Calculated properties

Cl-covered In₀.₅Ga₀.₅As(110) at a coverage of 11.0 Cl atoms/nm², starting from the clean surface, removal of one surface atom as AsCl3(g), periodic surface cell, 1.46 nm² in area
functional: RPBE//r2SCAN+rVV10
remark: not checked against measurements; a rebuilt layer, which a real surface needn't reach; an upper bound; the alloy is an ordered stand-in
ΔE_removal at the most favorable site found, with any ligands drawn from the surface: 0.66 eV

elementary step cyclo[CH(O)CHCH₂CH₂CHCH]* + O* -> cyclo[CH(O)CHCHCH₂CHCH]* + OH* on the Rh(100) surface
functional: harmonic transition-state theory on r2SCAN+rVV10//rev-vdW-DF2
remark: the same calculation in rev-vdW-DF2 missed its lab check on barriers; a lower minimum than the products' lies just after the saddle
log10(k_rev/s⁻¹) at 300 °C, per site at unit coverages: -3.5

Bi_6 supported on the 0.5 ML (2×1) phase of O chemisorbed in the threefold hollows of Mo(110), lowest-lying isomer found, unreacted with the support
functional: r2SCAN+rVV10
remark: this method missed its lab check; a larger cell may hold a lower, longer shape; the flat form isn't level
energy gain per atom on clustering of isolated adatoms (positive if clustering is favorable): -0.12 eV
binding energy per atom relative to free atoms (positive = bound): 2.80 eV
energy required to break up into separate 4- and 2-atom clusters on the surface: -0.01 eV
energy required to break up into separate 3- and 3-atom clusters on the surface: -0.41 eV

gas-phase ion-pair formation e⁻ + IrCp(NH3) → Ir(NH3)⁺ + Cp⁻ + e⁻
functional: CCSD(T)//ωB97X-D3(BJ)
remark: not checked against measurements
E_th (thermochemical, 0 K): 8.76 eV